{"compound": "Ti6InGa", "space_group": "Pm-3", "system": "(210) surface", "method": "DFT (PBEsol)", "surface energy [J/m2]": 2.03}
{"compound": "Ga2Os3Ge3(1 1 0) surface", "space_group": "No. 118", "method": "DFT (r2SCAN)", "remark": "may be polar", "surface energy [J/m2]": 2.00}
{"compound": "Bi3B4Br5(4-1-32) surface", "space_group": "No. 146", "method": "r2SCAN+rVV10", "remark": "perhaps lowered by a distortion", "surface energy [J/m2]": 0.26}
{"compound": "In2Hg3Te2O12(2 1 1) surface", "space_group": "No. 201", "method": "r2SCAN+rVV10", "remark": "may be polar", "surface energy [J/m2]": 1.30}
{"compound": "NiIrSb", "space_group": "P63/mmc", "system": "(21-31) surface, no spin", "method": "DFT (r2SCAN)", "remark": "perhaps lowered by a distortion", "surface energy [J/m2]": 0.57}
{"compound": "Heusler SnPd2Sc(2 1 1) surface", "method": "DFT (r2SCAN)", "surface energy [J/m2]": 1.36}
{"compound": "ThSiC2(1 1 0) surface", "space_group": "No. 122", "method": "DFT (r2SCAN)", "surface energy [J/m2]": 1.27}
{"compound": "Ta7N9", "space_group": "P321", "system": "(0001) surface", "method": "DFT (r2SCAN)", "surface energy [J/m2]": 2.22}
{"compound": "lithium tetraselenophosphate(0 1 0) surface", "space_group": "No. 31", "method": "DFT (r2SCAN)", "surface energy [J/m2]": 0.23}
{"compound": "Hf6Ge11(0 3 1) surface", "space_group": "No. 1", "method": "DFT (r2SCAN)", "surface energy [J/m2]": 1.40}
{"compound": "ZnPd2Zr6(0 0 1) surface", "space_group": "No. 139", "method": "DFT (r2SCAN)", "surface energy [J/m2]": 1.65}
{"compound": "K2SbOF5", "space_group": "P21/m", "system": "(10-1) surface", "method": "DFT (r2SCAN)", "surface energy [J/m2]": 0.18}
{"compound": "AlGa2Zr(1 1 2) surface", "space_group": "No. 139", "method": "DFT (r2SCAN)", "surface energy [J/m2]": 1.32}
{"compound": "BiSn2Ir3VTaZr(0 1 0) surface", "space_group": "No. 8", "method": "DFT (r2SCAN)", "surface energy [J/m2]": 1.89}
{"compound": "pyrite-type nickel diarsenide(2 1 0) surface", "system": "treated as non-magnetic", "method": "DFT (LDA)", "surface energy [J/m2]": 1.26}
{"compound": "MgAg2GeS4(1 1 0) surface", "space_group": "No. 82", "method": "r2SCAN+rVV10", "surface energy [J/m2]": 0.76}